{"compound": "orthorhombic Ba3Pb2Ge2", "space_group": "Immm", "method": "PET-OMat-S (machine-learned potential)", "shear modulus (Hill average) [GPa]": 13.99, "Young's modulus (Hill average) [GPa]": 36.00, "Poisson's ratio (Hill average)": 0.286, "longitudinal speed of sound in a polycrystal [km/s]": 2.739, "transverse speed of sound in a polycrystal [km/s]": 1.499, "elastic Debye temperature [K]": 149.3}
{"compound": "cubic TaIr7", "space_group": "Fm-3m", "method": "PET-MAD-S 1.6 (machine-learned potential)", "remark": "without LO-TO splitting", "highest zone-center phonon [cm⁻¹]": 203}
{"compound": "orthorhombic Y4PdGa3", "space_group": "Imm2", "method": "OFR2", "remark": "doubtful: it includes the strain energy of another functional's geometry", "formation energy [eV per atom]": -0.75}
{"compound": "rhombohedral Ag4Sn3Se8", "space_group": "R-3m", "method": "r2SCAN meta-GGA", "volume [Å³ per atom]": 25.0}